DFT results

[HISS] tetragonal Ba2CaMg3 intermetallic (space group P4/mmm), neutral B_i defect, 24 atoms/cell: density of electronic states g(E) within roughly 0.4 eV on either side of the Fermi level = 0.732 states/eV per atom
[vdW-DF-cx] triclinic Ca4Cu intermetallic (space group P-1), neutral B_i defect, 30 atoms/cell: density of electronic states g(E) within roughly 0.4 eV on either side of the Fermi level = 0.952 states/eV per atom
[r2SCAN meta-GGA] tetragonal strontium bismuth antimonide (Sr4Bi2Sb) (space group I-42d): density of electronic states g(E) within roughly 0.4 eV on either side of the Fermi level = 0.720 states/eV per atom
[OFR2] tetragonal YV2Pd9 intermetallic (space group P4/mmm), neutral vanadium-on-Pd antisite (site 3 of 4), 24 atoms/cell (remark: doubtful): density of electronic states g(E) within roughly 0.4 eV on either side of the Fermi level = 0.781 states/eV per atom, spin polarisation of the electronic states near the Fermi level = 32.62 %, net spin magnetic moment per cell = 2.829 Bohr magnetons, maximum site-projected spin moment = 1.423 Bohr magnetons
[GGA-PBEsol] Tl2InTiCl6 (space group R-3), Pt substituting for Ti, 1 in 4: density of electronic states g(E) within roughly 0.4 eV on either side of the Fermi level = 0.403 states/eV per atom, spin polarisation of the electronic states near the Fermi level = 65.35 %, maximum site-projected spin moment = 0.646 Bohr magnetons
[HISS] hexagonal Ag2Al intermetallic (space group P-62m), neutral V_Al defect (site 1 of 2), 27 atoms/cell (remark: doubtful): density of electronic states g(E) within roughly 0.4 eV on either side of the Fermi level = 0.162 states/eV per atom
[rVV10] trigonal Pt5S5Se3Te2 (space group P3m1), neutral H_i defect, 45 atoms/cell: density of electronic states g(E) within roughly 0.4 eV on either side of the Fermi level = 0.281 states/eV per atom
[revTPSS] cubic ScPdNi4 intermetallic (space group F-43m): density of electronic states g(E) within roughly 0.4 eV on either side of the Fermi level = 1.259 states/eV per atom
[GGA-PBEsol] L12 CoPt3, Cu_Co defect, 1 out of 8: density of electronic states g(E) within roughly 0.4 eV on either side of the Fermi level = 1.246 states/eV per atom, spin polarisation of the electronic states near the Fermi level = -41.12 %, net spin magnetic moment per cell = 19.24 Bohr magnetons, maximum site-projected spin moment = 1.979 Bohr magnetons
[GGA-PBEsol] monoclinic yttrium scandium carbide (YSc5C2) (space group C2/m) (remark: doubtful: it relaxed to a cell whose proportions differ from the given one's by over 8%): density of electronic states g(E) within roughly 0.4 eV on either side of the Fermi level = 1.078 states/eV per atom, G_H = 46.86 GPa, E_Hill = 115.7 GPa, highest zone-center phonon frequency of the computed cell = 499.0 cm⁻¹, ΔE_mix vs. Immm Y3C and Immm Sc3C = 14.74 meV atom⁻¹, Poisson's ratio (Voigt–Reuss–Hill average) = 0.234
[GGA-PBEsol] tetragonal TaNbAl2 intermetallic (space group P4/mmm), Mo_Ta defect, 1 out of 8: density of electronic states g(E) within roughly 0.4 eV on either side of the Fermi level = 0.512 states/eV per atom
[r2SCAN meta-GGA] BaLaAl2Ge2 (space group P-3m1), Hg substituting for Al, 1 in 8: density of electronic states g(E) within roughly 0.4 eV on either side of the Fermi level = 0.427 states/eV per atom
[DFT-LDA] tetragonal Ga4PBi2Sb (space group P-42m): density of electronic states g(E) within roughly 0.4 eV on either side of the Fermi level = 0.080 states/eV per atom, ΔE_mix vs. P-43m Ga4PBi3 and P-43m Ga4PSb3 = 4.653 meV atom⁻¹
[vdW-DF] orthorhombic scandium iridium chromium oxide (Sc2IrCrO8) (space group Cmmm): density of electronic states g(E) within roughly 0.4 eV on either side of the Fermi level = 0.416 states/eV per atom, spin polarisation of the electronic states near the Fermi level = 24.37 %, maximum site-projected spin moment = 1.373 Bohr magnetons
[GGA-PBEsol] CsCl-type IrAl, Sn_Ir defect, 1 out of 16: density of electronic states g(E) within roughly 0.4 eV on either side of the Fermi level = 0.383 states/eV per atom
[vdW-DF-C09] triclinic Hf2TaS5Te (space group P1), N_S defect (site 2 of 5), 1 out of 20 (remark: doubtful: the cells may differ in a second way, such as a distortion that only some of them made, so their differences needn't come from the stated change): density of electronic states g(E) within roughly 0.4 eV on either side of the Fermi level = 0.230 states/eV per atom
[HSE06 hybrid DFT] tetragonal NbPt12Al3 intermetallic (space group P4/mmm): density of electronic states g(E) within roughly 0.4 eV on either side of the Fermi level = 0.356 states/eV per atom
[HSE06 hybrid DFT] hexagonal Sc2AsTe (space group P63/mmc), neutral V_Sc defect, 32 atoms/cell (remark: doubtful: the average over energy may be far from the value at the Fermi level itself, and can even change the other way): density of electronic states g(E) within roughly 0.4 eV on either side of the Fermi level = 0.339 states/eV per atom
[DFT-LDA] trigonal Co4Pd3 intermetallic (space group P3m1): density of electronic states g(E) within roughly 0.4 eV on either side of the Fermi level = 1.159 states/eV per atom, spin polarisation of the electronic states near the Fermi level = -61.23 %, maximum site-projected spin moment = 1.901 Bohr magnetons
[r2SCAN meta-GGA] rhombohedral Sn7Ge2Si5 (space group R3m): density of electronic states g(E) within roughly 0.4 eV on either side of the Fermi level = 0.086 states/eV per atom
[r2SCAN+SOC] hexagonal strontium silver silicide (SrAgSi) (space group P63/mmc), Ba_Sr defect, 1 out of 8: density of electronic states g(E) within roughly 0.4 eV on either side of the Fermi level = 0.671 states/eV per atom
[DFT-LDA] titanium sulfide (TiS2), Ta_Ti defect in a sheet, 25% Ta substitution: density of electronic states g(E) within roughly 0.4 eV on either side of the Fermi level = 0.378 states/eV per atom
[r2SCAN meta-GGA] PtPd3Cu3 (space group R-3), neutral Pd-on-Pt antisite, 28-atom cell: density of electronic states g(E) within roughly 0.4 eV on either side of the Fermi level = 0.870 states/eV per atom
[HSE06 hybrid DFT] tetragonal calcium nickel silicide (CaNi4Si6) (space group I-42m): density of electronic states g(E) within roughly 0.4 eV on either side of the Fermi level = 0.262 states/eV per atom
[HISS] rhombohedral CaCuZnAl intermetallic (space group R3m), neutral V_Cu defect, 32 atoms/cell: density of electronic states g(E) within roughly 0.4 eV on either side of the Fermi level = 0.317 states/eV per atom
[HSE03+SOC] B20 PtAl (space group P213), Mg substituting for Al, 25% Mg: density of electronic states g(E) within roughly 0.4 eV on either side of the Fermi level = 0.326 states/eV per atom
[r2SCAN+rVV10] rhombohedral yttrium tantalum nitride (YTaN2) (space group R-3m), Lu_Y defect, 1 out of 7: density of electronic states g(E) within roughly 0.4 eV on either side of the Fermi level = 0.317 states/eV per atom
[r2SCAN+rVV10] TiPt3Si6 (space group P3m1): density of electronic states g(E) within roughly 0.4 eV on either side of the Fermi level = 0.346 states/eV per atom
[r2SCAN meta-GGA] cubic TaMn4Ga intermetallic (space group F-43m), neutral Ga_Mn defect, 24 atoms/cell (remark: doubtful): density of electronic states g(E) within roughly 0.4 eV on either side of the Fermi level = 0.781 states/eV per atom, spin polarisation of the electronic states near the Fermi level = 5.96 %, net spin magnetic moment per cell = 15.12 Bohr magnetons, maximum site-projected spin moment = 2.142 Bohr magnetons
[r2SCAN meta-GGA] rhombohedral Pd2Zn3 intermetallic (space group R-3m), In_Zn defect (next to 6 Pd and 8 Zn), 1 out of 21: density of electronic states g(E) within roughly 0.4 eV on either side of the Fermi level = 0.218 states/eV per atom
[r2SCAN+D3(BJ)] trigonal Hf2ZrSeTe5 (space group P3m1): density of electronic states g(E) within roughly 0.4 eV on either side of the Fermi level = 0.183 states/eV per atom
[DFT-LDA] tetragonal zirconium nickel silicide (ZrNi2Si2) (space group I4/mmm): density of electronic states g(E) within roughly 0.4 eV on either side of the Fermi level = 0.602 states/eV per atom